NiTeV [#164] / r2SCAN+rVV10 / bulk-to-shear modulus ratio: 1.95 / longitudinal sound velocity: 3.41 km/s / transverse elastic wave velocity v_t: 1.88 km/s / average acoustic velocity: 2.10 km/s / θ_Debye: 236 K / minimum phonon thermal conductivity: 0.57 W m⁻¹ K⁻¹
MgNiCo2O6 [P-1] / hybrid DFT (HSE06) / largest unsigned sphere-projected magnetic moment among nickel sites: 1.68 Bohr magnetons / largest unsigned sphere-projected magnetic moment among cobalt sites: 0.92 Bohr magnetons
C44H30N4 [#2] / r2SCAN+rVV10 / energy above hull (E_hull): 196 meV atom⁻¹ / E_coh: 5.45 eV per atom / volumetric mass density: 1.36 g/cm³
Nb5Si6Ti5 [#38] / DFT (r2SCAN) / imaginary dielectric function ε_2 (interband only) at 0.5 eV: 81 / imaginary dielectric function ε_2 (interband only) at 0.75 eV: 42 / imaginary dielectric function ε_2 (interband only) at 1 eV: 30 / imaginary dielectric function ε_2 (interband only) at 1.25 eV: 26 / imaginary dielectric function ε_2 (interband only) at 1.5 eV: 26 / imaginary dielectric function ε_2 (interband only) at 2 eV: 26
C12H24Cl2N4NiO18Sr2 [P-1] / r2SCAN+U+rVV10 / CBM effective mass: 32.00 m_e
Ag2As2CaSr [#164] / DFT (r2SCAN) / C11: 136 GPa / C12: 56.2 GPa / C13: 26.3 GPa / C33: 71.9 GPa / C44: 28.8 GPa / C14: 5.8 GPa
CdLu2S4 thiospinel / DFT (r2SCAN) / bulk-to-shear modulus ratio: 2.73 / longitudinal sound velocity: 4.29 km/s / transverse elastic wave velocity v_t: 2.12 km/s / average acoustic velocity: 2.38 km/s / θ_Debye: 246 K / minimum phonon thermal conductivity: 0.57 W m⁻¹ K⁻¹
Ru2ScZr [#225] / DFT (r2SCAN) / plasma frequency ω_p: 6.00 eV / root-mean-square Fermi velocity: 7.73 ×10⁵ m/s / ρλ: 10.9 ×10⁻¹⁶ Ω m²
YSiB [P-6m2] / DFT (r2SCAN) / real dielectric function ε_1(633 nm): 3.1 / imaginary part of the relative permittivity at 633 nm: 21
Y3ZrCo8 [R3m] / DFT (r2SCAN) / saturation magnetization: 0.49 T / spin polarization at E_F: -58 %
NaAg5Br8 [I-4] / r2SCAN+rVV10 / L* (CIELAB colour): 31 / CIE 1976 a* coordinate: -7 / b* value: -6 / C* value in CIELAB color space: 9
AuCuIn2Te4 [#82] / r2SCAN+rVV10 / incompressibility: 52 GPa
Au6PdSn [#187] / DFT (r2SCAN) / free-carrier plasma energy without interband screening: 5.54 eV / smallest eigenvalue of the unscreened plasma frequency tensor: 5.22 eV / localised surface plasmon Q factor (−ε_1/ε_2) for 633 nm light: 0.76 / opaque-surface solar absorptance α_sol: 30 % / visible light transmittance of a 10 nm film: 28 % / bandwidth of hyperbolic dispersion: 0.00 eV
GeO6Pb2Ti [#99] / DFT (r2SCAN) / CBM effective mass: 1.50 m_e
BiO6SnSr2 [#14] / DFT (r2SCAN) / L* (CIELAB colour): 48 / CIE 1976 a* coordinate: -2 / b* value: 0.00 / C* value in CIELAB color space: 2
Hf2Ge [I4/mcm] / DFT (r2SCAN) / real dielectric function ε_1(633 nm): 4.7 / imaginary part of the relative permittivity at 633 nm: 15